| crystal | system | functional | remark | result |
|---|---|---|---|---|
| Br_Te in free-standing monolayer GaTe | - | rev-vdW-DF2 | not checked against measurements | E_form of the neutral defect relative to elemental solid Br and solid Te 0.61 eV |
| tausonite (STO) | Na replacing Sr (Na_{Sr}) | DD-RSH-CAM | this method missed its lab check | highest stable charge state 1 e; lowest charge state that is stable -1 e |
| bare Ru(0001) | reaction [C6H17N2Si]* + Ta(NMe2)5 → NMe2* + [C6H17N2Si]Ta(NMe2)4* (Ta(NMe2)5 = pentakis(dimethylamido)tantalum) at a full inhibitor layer of bis(dimethylamino)dimethylsilane (bound by SiMe2(NMe2)2 → SiC6H17N2* + ½ H2; 1.9 per nm²), 1.57 nm² cell | optB88-vdW//r2SCAN+rVV10 | not checked against measurements; from a constrained structure, not a true saddle | apparent activation energy relative to the separated reactants 2.50 eV; E_a from the adsorbed state 3.42 eV |
| gallium and niobium co-doped ZrO₂, antipolar orthorhombic phase (Pbca), at 3.12% and 3.12% of cation sites, respectively | fully relaxed, single Zr₃₀GaNbO₆₄ SQS | DFT-LDA | not checked against measurements | ΔE relative to the polar Pca2_1 phase -10.0 meV per formula unit |
| unimolecular decomposition of SeCl(SH)(g) to Se(SH)(g) and Cl(g) | - | ωB97M-V//ωB97X-D3(BJ) | not checked against measurements | D_0 2.39 eV |
| orthorhombic Pca2_1 Hf₀.₅Zr₀.₅O₂ with Gd and Sc on 3.12% and 3.12% of the cation sites and compensating V_O on 1.56% of the O sites | fully relaxed, single Hf₁₅Zr₁₅GdScO₆₃ SQS | r2SCAN+rVV10 | not checked against measurements | mean electronic dielectric constant 4.85 |
| surface reaction SiHN(CH₃)₂* → SiN(CH₃)₂* + H* on the Si-terminated PtSi(011) surface (axes b < a < c) | - | r2SCAN+rVV10//rev-vdW-DF2 | not checked against measurements | reaction energy at infinite separation of the adsorbed species -0.13 eV |
| non-crystalline Ga-Zn oxide of metal composition Ga:Zn = 5:1 | O atom (bonded to 2 Ga and 1 Zn; 3.06 Å from the defect) at an O vacancy holding one H (charge -1; as H on metal; the missing O was bonded to 3 Ga; nearest metals Ga at 1.5 Å, Ga at 1.7 Å, Ga at 1.9 Å, Ga at 3.3 Å and Ga at 3.5 Å) | r2SCAN meta-GGA | not checked against measurements; a learned potential made the glass; metals trap two of the electrons, and in HSE06 such forms are almost never as stable as charge +1; without the cell's charged background, about 0.2 eV higher per unit of positive charge; with the core hole its sign may differ | initial-state oxygen 1s core-electron binding energy minus its mean value in the film without defects -0.04 eV; initial-state contribution to the O 1s binding energy shift, referenced to the same atom with no defect present -0.40 eV |